First-principles data

When 3C-SiC (space group F-43m) doped with 1.8×10²¹ cm⁻³ Sn occupying 3.7% of the C sites (neutral dopants arranged periodically, fixed undoped r2SCAN cell, without spin-orbit interaction) is calculated with r2SCAN (remark: not checked against measurements; the valence band edge is ill-defined), the theoretical mean energy of the second-lowest impurity band in the gap (above the valence band edge) is 1.07 eV, the theoretical bottom of the second-lowest impurity band in the gap (above the valence band edge) is 0.68 eV, the theoretical top of the second-lowest impurity band in the gap (above the valence band edge) is 1.46 eV, the filling of the second-lowest impurity band in the gap is 100 %, the share on Sn of the second-lowest impurity band in the gap is 33 % and the share on Sn's neighbors of the second-lowest impurity band in the gap is 21 %.
When SiH3SiH2SiH2 adsorbed on the Si-terminated CoSi2(111) surface precovered with 16.1 Si atoms/nm² (1.12 nm² surface supercell) is calculated with r2SCAN+rVV10//rev-vdW-DF2 (remark: the same calculation in rev-vdW-DF2 missed its lab check on clean surfaces), the formation energy w.r.t. SiH4(g) + H2(g) is -0.93 eV.
When a single indium solute atom on a substitutional site 2.2 Å below the (111) surface of rhodium is calculated with r2SCAN+rVV10 on rescaled rev-vdW-DF2 geometries (remark: the same calculation in rev-vdW-DF2 missed its lab check on pure metals; the slab may have a lower magnetic state), the substitutional impurity formation energy (μ_In set by gaseous InH3 minus 3/2 H2, μ_Rh by bulk solid Rh) is -2.56 eV and the segregation energy E_seg with respect to the same type of site at a depth of 4.3 Å (negative if this site is favoured) is -0.28 eV.
When Ir_Al in sapphire (Al2O3) (N↑ − N↓ equivalent to 3 μB at q = +3 and 2 μB at q = +2) is calculated with r2SCAN (remark: one charge would lose its carrier to a band; this method missed its lab check), the (+2/+3) triple donor level above the valence band is -0.18 eV and the (+2/+3) triple donor level below the conduction band is 7.33 eV.
We ran r2SCAN+rVV10 on ZrO2:Ce in the polar orthorhombic phase at 12.5% cation substitution, the dopants filling adjacent (010) cation planes in turn (fully relaxed Zr28Ce4O64 supercell) (remark: not checked against measurements) and found that its theoretical band gap (counting any defect levels) is 2.34 eV.
When a short-circuited CoSi2(110)/wurtzite AlN(0001)/CoSi2(110) capacitor (8 cation planes thick, fluorite-type CoSi2 strained to fit the film, abrupt single-domain model, planes counted from the interface that the polarization points away from) is calculated with r2SCAN+rVV10 (remark: not checked against measurements), the average Bader charge of the cations in cation plane 1 is 2.40 e, the average Bader charge of the cations in cation plane 2 is 2.40 e, the average Bader charge of the cations in cation plane 3 is 2.40 e, the average Bader charge of the cations in cation plane 4 is 2.40 e, the average Bader charge of the cations in cation plane 5 is 2.40 e and the average Bader charge of the cations in cation plane 6 is 2.40 e.
When the gas-phase dissociative electron attachment e⁻ + BCl3(py) → BCl2(py)⁻ + Cl (py: pyridine) is calculated with B2GP-PLYP-D3(BJ)//ωB97X-D3(BJ) (remark: not checked against measurements), the thermochemical threshold at 0 K is 2.86 eV.
We ran r2SCAN on an O atom (bonded to 3 In and 1 Ga; to 2 In and 1 Ga without the defect; 2.51 Å from the defect) at interstitial H (charge -1; as H on metal; nearest metals In at 1.9 Å, In at 2.0 Å, Ga at 2.8 Å, Ga at 3.0 Å and In at 3.5 Å) in amorphous In-Ga-Zn oxide (In:Ga:Zn = 3:2:1) (remark: such values missed their lab check; a learned potential made the glass; the structure isn't a minimum in HSE06; usually not the lowest form at this charge) and found that its NQCC C_Q for ¹⁷O is -2.90 MHz and its quadrupolar asymmetry parameter ηQ is 0.79.
We ran r2SCAN on an O atom (bonded to 2 Ga and 1 Zn; 3.08 Å from the defect) at an O vacancy (charge 0; the missing O was bonded to 2 In and 1 Ga; nearest metals In at 1.7 Å, Ga at 1.7 Å, In at 1.8 Å, Zn at 3.4 Å and In at 3.8 Å) in InGaZnO4 in a low-density amorphous state at 4.75 g/cm³ (remark: such values missed their lab check; a learned potential made the glass) and found that its NQCC C_Q for ¹⁷O is 5.08 MHz and its quadrupolar asymmetry parameter ηQ is 0.56.
We ran transition-state theory on optB88-vdW//r2SCAN+rVV10 on the reaction BuSH → SBu* + H* (by S-H scission; BuSH = butanethiol) on Ge(100)-(2×1) with H-Ge-Ge-H surface dimers (one H per dimer atom) (1.28 nm² slab cell, gas phase at 10 Pa) (remark: r2SCAN+rVV10 missed its lab check on sticking probabilities) and found that its Arrhenius Ea of the reaction from the adsorbed state at 250 °C is 1.13 eV, its base-10 logarithm of the unimolecular rate constant from the adsorbed state in s⁻¹ at 250 °C is 1.3, its decadic logarithm of the reverse reaction rate constant, k in s⁻¹, at 250 °C is 1.8 and its log10 of the forward turnover frequency in s⁻¹ at 250 °C, neglecting the reverse reaction is -7.1.
We ran ωB97X-D3(BJ) on the transition state of the gas-phase reaction Hf(CH3)2Cp2 + Si(OH)(OSiH3)3 → Hf(OSi(OSiH3)3)(CH3)2Cp + CpH (singlet path; second reactant: a molecular model of a lone silanol; surface modeled: silica) and found that its r_H–C (forming bond) is 1.39 Å and its Mayer bond order of the incipient H···C bond is 0.51.
We ran r2SCAN+rVV10 on the reaction MoF6 → MoF5* + F* (dissociative adsorption) on pristine Co(0001) surface (surface cell area 0.84 nm²) (remark: the saddle covers only a later part of the step) and found that its ΔZPE‡ from the initial state of the path is 0.00 eV and its zero-point vibrational energy (ZPVE) correction to the TS energy, relative to the separated reactants is -0.04 eV.